{"formula": "bare Cu(110)", "case": "ordered monolayer of the amine C4H11N (R-NH2 → RNH2*, R = butyl), 4.46 molecules per nm², 2 per cell", "xc": "optB88-vdW on rev-vdW-DF2 geometries", "remark": "not checked against measurements; noisy by about 0.05 eV", "surface work function prior to functionalisation [eV]": 4.74}
{"formula": "clean Ti(0001) single-crystal surface", "case": "ordered monolayer of the carboxylic acid C11H5F17O2 (R-COOH → RCOO* + ½ H2, R = 1H,1H,2H,2H-perfluorodecyl), 2.69 molecules per nm², 1 per cell", "xc": "BEEF-vdW on rev-vdW-DF2 geometries", "remark": "not checked against measurements; r2SCAN+rVV10's magnetism here may be an artefact", "surface work function prior to functionalisation [eV]": 4.53}
{"formula": "clean Ru(0001) single-crystal surface", "case": "ordered monolayer of the alcohol C10H5F17O (R-OH → RO* + ½ H2, R = 1H,1H,2H,2H-perfluorodecyl), 3.17 molecules per nm², 2 per cell", "xc": "optB88-vdW on rev-vdW-DF2 geometries", "remark": "not checked against measurements; noisy by about 0.05 eV", "surface work function prior to functionalisation [eV]": 5.32}
{"formula": "clean Al(111) single-crystal surface", "case": "ordered monolayer of the amine C12H27N (R-NH2 → RNH2*, R = dodecyl), 4.84 molecules per nm², 1 per cell", "xc": "optB88-vdW on rev-vdW-DF2 geometries", "remark": "not checked against measurements; noisy by about 0.05 eV", "surface work function prior to functionalisation [eV]": 4.26}
{"formula": "unmodified NiAl (110) surface", "case": "ordered monolayer of the phosphonic acid C11H23O3P (R-PO(OH)2 → RPO3H* + ½ H2, R = undec-10-enyl), 4.33 molecules per nm², 1 per cell", "xc": "optB88-vdW on rev-vdW-DF2 geometries", "remark": "not checked against measurements; noisy by about 0.05 eV", "surface work function prior to functionalisation [eV]": 4.92}
{"formula": "clean Ta(110) single-crystal surface", "case": "ordered monolayer of the phosphonic acid C11H26NO3P (R-PO(OH)2 → RPO3H* + ½ H2, R = 11-aminoundecyl), 4.35 molecules per nm², 1 per cell", "xc": "optB88-vdW on rev-vdW-DF2 geometries", "remark": "not checked against measurements; noisy by about 0.05 eV", "surface work function prior to functionalisation [eV]": 4.99}